{"compound": "Hg2 S1 Se1", "space_group": "I-42d, tetragonal", "method": "MACE-MPA-0 (machine-learned potential)", "arithmetic mean of the Voigt and Reuss shear moduli [GPa]": 13.35, "Hill-averaged Young's modulus [GPa]": 36.32, "elastic constant C11 [GPa]": 52.40, "elastic constant C12 [GPa]": 39.07, "elastic constant C13 [GPa]": 38.98, "elastic constant C33 [GPa]": 52.09}
{"compound": "Ag2 Fe1 La5", "space_group": "Pbam, orthorhombic", "system": "(100)-oriented surface, 9.1 Å thick", "method": "DFT (PBEsol)", "γ_surf [J/m2]": 0.70}
{"compound": "GeSi2", "space_group": "I41/amd", "system": "(110) surface, 5.5 Å film, hydrogen-capped", "method": "HISS", "remark": "doubtful: the cells may differ in a second way, such as a distortion that only some of them made, so their differences needn't come from the stated change", "theoretical bandgap energy [eV]": 2.95}
{"compound": "Al2 Cu3 Hf2 Ni1", "space_group": "P3m1, trigonal", "system": "W_Hf center (14-fold site), 1 out of 8", "method": "vdW-DF3-opt2", "substitution energy [eV]": 2.20}
{"compound": "SnBiSe3", "space_group": "P21/m", "system": "(010) surface, 4.0 Å film", "method": "MS1", "remark": "doubtful: it includes the strain energy of another functional's geometry", "γ_surf [J/m2]": 0.21}
{"compound": "BaLaNiRuO6", "space_group": "I-4", "system": "(100) surface, 11.1 Å film", "method": "hybrid DFT (HSE06)", "γ_surf [J/m2]": 1.06}
{"compound": "H2 Li1 N1", "system": "V_H[0] center in a sheet, supercell of 48 atoms", "method": "DFT (PBEsol)", "total spin moment m_s of the cell [Bohr magnetons]": 1}
{"compound": "MnMoP2", "space_group": "P63/mmc", "method": "DFT (PBEsol)", "bulk modulus B_0 [GPa]": 205}
{"compound": "plutonium oxybromide", "space_group": "P4/nmm, tetragonal", "method": "optPBE-vdW", "remark": "doubtful", "density of states within about 0.2 eV of the Fermi energy [states/eV per atom]": 2.014, "spin polarization near the Fermi level [%]": 100}
{"compound": "Pt5 Rh4 Zn1", "space_group": "P4/mmm, tetragonal", "system": "(101)-oriented surface, 8.1 Å thick", "method": "MACE-MPA-0 (machine-learned potential)", "γ_surf [J/m2]": 1.96}
{"compound": "Os1 Si3 Th1", "space_group": "I4mm, tetragonal", "system": "(100)-oriented surface, 10.5 Å thick", "method": "DFT (r2SCAN)", "electron work function [eV]": 4.13}
{"compound": "Bi1 Ga1 Sb2 Se6", "system": "Cd_Ga center in a sheet, 1 out of 4", "method": "HISS", "remark": "doubtful", "electron work function [eV]": 6.08}
{"compound": "copper germanium selenide", "space_group": "Cmc21, orthorhombic", "system": "(110)-oriented surface, 11.7 Å thick", "method": "r2SCAN+D3(BJ)-ATM", "valence band maximum below the vacuum level [eV]": 5.00}
{"compound": "Bi3 S3 Sb1 Te3", "space_group": "Cm, monoclinic", "system": "P_S center (next to 3 Bi), 1 out of 9", "method": "HSE06+D3(BJ)", "remark": "doubtful", "total spin moment m_s of the cell [Bohr magnetons]": 0.500, "largest single-site spin moment (m_max) [Bohr magnetons]": 0.073}
{"compound": "Ca1 Pd7", "space_group": "Fm-3m, cubic", "system": "V_Ca[0] center, supercell of 32 atoms", "method": "hybrid DFT (HSE06)", "density of states within about 0.4 eV of the Fermi energy [states/eV per atom]": 0.904}
{"compound": "Pd3 Si4 Y2 Zn1", "space_group": "P-4m2, tetragonal", "system": "Ag_Pd center (4-fold site), 1 out of 12", "method": "DFT (r2SCAN)", "density of states within about 0.4 eV of the Fermi energy [states/eV per atom]": 0.303}
{"compound": "N2 Sc1 Y1", "space_group": "R3m, rhombohedral", "system": "As_N center (site 8 of 8), 1 out of 24", "method": "DFT (r2SCAN)", "a-axis length [Å]": 3.359, "unit-cell edge length c [Å]": 65.68, "⟨d⟩ from the doped site to its 6 NNs [Å]": 2.583, "volumetric strain based on volume per atom [%]": 2.818}
{"compound": "Cd6 S1 Se5", "space_group": "P31m, trigonal", "system": "(10-10)-oriented surface, 19.2 Å thick", "method": "DFT (r2SCAN)", "γ_surf [J/m2]": 0.34}
{"compound": "Cu1 O7 P2 Pd1", "space_group": "C2, monoclinic", "system": "V_O[0] center (site 4 of 4), supercell of 33 atoms", "method": "BEEF-vdW", "remark": "not the ground state", "density of states within about 0.4 eV of the Fermi energy [states/eV per atom]": 0.364, "spin polarization near the Fermi level [%]": -4.28, "total spin moment m_s of the cell [Bohr magnetons]": 1.917, "largest single-site spin moment (m_max) [Bohr magnetons]": 0.596}
{"compound": "Pd5 Rh1", "space_group": "P4/mmm, tetragonal", "system": "(101)-oriented surface, 10.6 Å thick", "method": "OFR2", "remark": "doubtful", "density of states within about 0.2 eV of the Fermi energy [states/eV per atom]": 2.113}
{"compound": "Eu2OI2", "space_group": "Ibam", "system": "N substituting for O, 1 in 6", "method": "DFT (r2SCAN)", "total spin moment m_s of the cell [Bohr magnetons]": 83, "largest single-site spin moment (m_max) [Bohr magnetons]": 6.759}
{"compound": "Ag2CuAl2", "space_group": "R-3m", "method": "DFT (PBEsol)", "theoretical bandgap energy [eV]": 0.00}
{"compound": "Mg3CdIr4Rh4Al4", "space_group": "P-43m", "method": "LAK", "theoretical bandgap energy [eV]": 0.00}
{"compound": "2Ha-tantalum diselenide", "method": "r2SCAN+rVV10", "density of states within about 0.4 eV of the Fermi energy [states/eV per atom]": 0.623}